Calculated properties

We ran r2SCAN on r2SCAN+rVV10 geometries on an unsupported (111) nanosheet comprising 5 cationic layers of orthorhombic Pca21-ZrO2 (polarized along c, with F⁻ adsorbates on the positive surface and fluorine substituted for oxygen on the negative, each at a coverage of 1 per 46 Å²) (remark: not checked against measurements) and found that its surface energy σ (mean of both faces, relative to the crystal and free HF and H2O at 0 K) is 0.78 J m-2, its E − E_ref (ref.: bulk monoclinic P21/c with isolated HF and H2O at 0 K) is 272.6 meV per cation, its energy of the parent bulk crystal relative to the bulk monoclinic (P21/c) phase is 50.0 meV per cation, its reaction energy ΔEr of the bare film with HF, releasing H2O, per pair of charges placed on the faces (negative if exothermic) is -3.250 eV and its E_vac(P+ face) − E_vac(P− face) is 0.35 eV.
When a free-standing wurtzite (P6_3mc) ZnO(10-10) slab with 6 cation layers (clean film held at -2% biaxial lattice strain) is calculated with r2SCAN on r2SCAN+rVV10 geometries (remark: not checked against measurements), the surface energy σ (mean of both faces, relative to the equally strained crystal) is 1.22 J m-2, the energy relative to the bulk wurtzite (P63mc) phase without strain is 219.2 meV per cation, the energy of the equally strained crystal that it was cut from relative to the bulk wurtzite (P63mc) phase without strain is 13.9 meV per cation and the magnitude of the vacuum-level offset between the two faces is 0.02 eV.
When an unsupported 6-cation-layer HfO2 (100) slab cleaved from the monoclinic P21/c phase (2 NH3 adsorbed on each surface per 27 Å² cell) is calculated with HSE06 on r2SCAN+rVV10 geometries (remark: not checked against measurements), the surface energy σ (mean of both faces, relative to the crystal and free NH3 at 0 K) is 0.62 J m-2, the ΔE vs. bulk m-phase (P21/c) and free NH3 at 0 K is 176.2 meV per cation and the [E(slab + n NH3) − E(bare slab) − n E(NH3)]/n is -1.018 eV.
When a (1 1 1)-oriented surface of Al1 Cu1 (C2/m, no. 12) (outer planes as cut: AlCu/Cu/Al2/Cu2 at depths of 0.0/0.3/1.1/1.4 Å, axes: 12.1 × 4.1 × 6.9 Å) is calculated with rev-vdW-DF2 (remark: not checked against measurements), the surface energy σ is 1.54 J m-2.
We ran r2SCAN on r2SCAN+rVV10 geometries on an unsupported 12-cation-layer Hf0.5Zr0.5O2 (011) slab cleaved from the monoclinic P21/c phase (alternately stacked hafnium and zirconium planes, uncoated) (remark: not checked against measurements) and found that its surface energy σ (mean of both faces) is 1.67 J m-2, its total energy relative to the bulk m-phase (P21/c) is 325.5 meV per cation and its magnitude of the vacuum-level offset between the two faces is 0.02 eV.
We ran r2SCAN+rVV10 on a free-standing (11-20) film of 6 cation layers cut from α (corundum, R-3c) Al2O3 (indexed on a 4.8 × 4.8 × 13.0 Å cell, with 1 NH3 taken up on each face per 36 Å² cell) (remark: not checked against measurements) and found that its surface energy σ (mean of both faces, relative to the crystal and free NH3 at 0 K) is 1.58 J m-2, its energy relative to bulk corundum (α phase, R-3c) and isolated NH3 at 0 K is 291.8 meV per cation and its [E(slab + n NH3) − E(bare slab) − n E(NH3)]/n is -2.119 eV.
We ran optB88-vdW//rev-vdW-DF2 on a (1 0 2)-oriented surface of Rh2 Si1 (Pnma, no. 62) (outer planes as cut: Rh/Rh/Rh/Rh at depths of 0.0/0.4/0.6/0.7 Å, axes: 5.5 × 3.9 × 7.4 Å) (remark: not checked against measurements) and found that its surface energy σ (at mid-range chemical potentials) is 2.72 J m-2.
When a substrate-free TiO2 film (tetragonal rutile, P42/mnm) with (101) orientation and 6 layers of cations (2×1 cell, with 2 × (O replaced by 2 F) on each face per 50 Å² cell) is calculated with one-shot HSE06 on r2SCAN+rVV10 orbitals and geometries (remark: not checked against measurements), the surface energy σ (mean of both faces, relative to the crystal and free HF and H2O at 0 K) is -0.10 J m-2, the energy of the exchange reaction between the bare film and HF, evolving H2O, per O replaced by 2 F (negative if exothermic) is -1.878 eV and the ionisation energy change ΔIE from the bare film (bulk band-edge reference, two-face average) is 1.29 eV.
We ran rev-vdW-DF2 on the (211) surface of NiAl (Pm-3m) (remark: not checked against measurements) and found that its surface energy σ is 2.10 J m-2.
When a (6-1-50)-oriented surface of Ru (P63/mmc, no. 194) (miscut from (10-10), no reconstruction, short first interlayer spacing on the terrace, second-lowest-energy step-edge termination (PBEsol), minimum coordination number 5 at Ru) is calculated with RPBE on rescaled PBEsol geometries (remark: not checked against measurements), the surface energy σ is 2.90 J m-2.
When a free-standing (-201) film of 6 cation layers cut from β (C2/m) Ga2O3 (indexed on a 12.2 × 3.0 × 5.8 Å cell, 2×1 cell, with 4 H2O taken up on each face per 45 Å² cell) is calculated with one-shot HSE06 on r2SCAN+rVV10 orbitals and geometries (remark: the same calculation in r2SCAN+rVV10 missed its lab check), the surface energy σ (mean of both faces, relative to the crystal and free H2O at 0 K) is -0.60 J m-2 and the [E(slab + n H2O) − E(bare slab) − n E(H2O)]/n is -1.082 eV.
When a (1 1 1)-oriented surface of Ir1 Si1 (Pnma, no. 62) (outer planes as cut: Ir/Si2/Ir/Si at depths of 0.0/0.1/0.2/0.5 Å, axes: 5.6 × 3.3 × 6.3 Å) is calculated with RPBE//rev-vdW-DF2 (remark: not checked against measurements), the surface energy σ is 1.90 J m-2.
We ran PBEsol on r2SCAN+rVV10 geometries on a free-standing (01-11) film of 3 cation layers cut from hexagonal (P-3m1) La2O3 (indexed on a 3.9 × 3.9 × 6.1 Å cell, bare) (remark: not checked against measurements) and found that its surface energy σ (mean of both faces) is 0.74 J m-2, its energy relative to the bulk hexagonal (P-3m1) phase is 420.8 meV per cation and its magnitude of the vacuum-level offset between the two faces is 0.00 eV.
We ran r2SCAN+rVV10//rev-vdW-DF2 on the (213) surface of Pt2Si (I4/mmm) (outer planes as cut: Si/Pt/Pt/Si at depths of 0.0/0.3/1.0/1.3 Å, axes: 4.0 × 4.0 × 6.0 Å) (remark: not checked against measurements) and found that its surface energy σ (at mid-range chemical potentials) is 2.02 J m-2.
We ran optB88-vdW//rev-vdW-DF2 on a (1 1 1)-oriented surface of Ni2 Si1 (Pnma, no. 62) (outer planes as cut: Ni/Ni/Si/Si at depths of 0.0/0.2/0.7/0.9 Å, axes: 5.0 × 3.7 × 7.0 Å) (remark: not checked against measurements) and found that its surface energy σ (at mid-range chemical potentials) is 1.97 J m-2.
When a free-standing wurtzite (P6_3mc) AlN(0001) slab with 10 cation layers (2×2 surface unit cell, area 33 Å², 3 F⁻ added to the positively charged face and an equal number of H⁺ to the negatively charged face) is calculated with LDA on r2SCAN+rVV10 geometries (remark: not checked against measurements), the surface energy σ (mean of both faces, relative to the crystal and free HF at 0 K) is -0.06 J m-2, the energy with respect to bulk wurtzite (P63mc) and gas-phase HF at 0 K is -6.3 meV per cation and the total-energy change per pair of compensating surface charges, relative to the bare film, with HF consumed (negative if favored) is -5.421 eV.